Computed values

1. saddle point for S migration into the Ta(110) surface, sulfur coverage 1.6 nm⁻², connecting the most favorable sites at most 2.15 Å and 2.15–4.3 Å beneath the surface: rev-vdW-DF2 (remark: the saddle leads to a state with a displaced host atom) height of S above the clean surface's top atoms -1.63 Å, distance from S to the nearest Ta 2.24 Å, Bader charge of S -1.35 e
2. subsurface S interstitial at the Si-terminated (112) surface of tetragonal WSi₂, S areal density 1.2 nm⁻², energetically preferred site between 2.15 and 4.3 Å deep: rev-vdW-DF2 (remark: metastable, as a structure with a displaced host atom lies over 1 eV lower) height of S above the clean surface's top atoms -4.09 Å, distance from S to the nearest Si 2.13 Å, distance from S to the nearest W 2.24 Å, Bader charge of S -1.58 e